Calculated properties

Formula, Space group, Case, Theory, Remark, Result
Pb₆STe₅, C2/m, (010) plane strained biaxially by +2%, GFN1-xTB (tight binding), -, strain energy per atom 11.50 meV/atom; mean in-plane normal stress in the tension-positive convention 3.122 GPa
C10H10F6ClN2P, C2/m, +3% shear strain between [100] and [010], rVV10, -, strain energy per atom 0.050 meV/atom; shearing stress (τ) 0.043 GPa
KSbI₄, C2/m, (100) plane strained biaxially by +0.75%, rev-vdW-DF2, -, strain energy per atom 0.292 meV/atom; mean in-plane normal stress in the tension-positive convention 0.151 GPa
AsSe (arsenic monoselenide), P2₁/c, uniaxially strained by +1% along [010], MACE-MPA-0+D3(BJ) (machine-learned potential), -, strain energy per atom 0.159 meV/atom; applied uniaxial stress (σ > 0 for tension) 0.184 GPa
TaMo₈, I4/mmm, (100) plane strained biaxially by +0.5%, SevenNet-0 (machine-learned potential), -, strain energy per atom 0.534 meV/atom; mean in-plane normal stress in the tension-positive convention 1.093 GPa
Sr₂WTiO₆, C2/m, uniaxially strained by -0.8% along [100], SevenNet-l3i5 (machine-learned potential), -, strain energy per atom 0.756 meV/atom; applied uniaxial stress (σ > 0 for tension) -0.845 GPa
Zr₂TiSn₂Se₁₀, P3m1, uniaxially strained by -2.4% along [1-100], rev-vdW-DF2, -, strain energy per atom 4.496 meV/atom; applied uniaxial stress (σ > 0 for tension) -2.312 GPa
CdZn2SeTe2, P3m1, -0.75% uniaxial strain along [11-20], MACE-MPA-0 (machine-learned potential), -, strain energy per atom 0.246 meV/atom; applied uniaxial stress (σ > 0 for tension) -0.351 GPa
Pt2In3, P-3m1, -1.5% uniaxial strain along [0001], PET-OMAD-S (machine-learned potential), -, strain energy per atom 2.257 meV/atom; applied uniaxial stress (σ > 0 for tension) -2.502 GPa
cubic SrNbO₃, -, (001) plane strained biaxially by +2%, PBEsol, doubtful, strain energy per atom 11.72 meV/atom
Pr₂Zr₂O₅S₂, I4/mmm, (001) plane strained biaxially by +3%, PET-OMat-S (machine-learned potential), -, strain energy per atom 18.59 meV/atom; mean in-plane normal stress in the tension-positive convention 5.365 GPa
SrMg₅P₄, P-3m1, shear strain of +0.75% between the [11-20] and [0001] directions, PET-OMat-S (machine-learned potential), -, strain energy per atom 0.125 meV/atom; shearing stress (τ) 0.251 GPa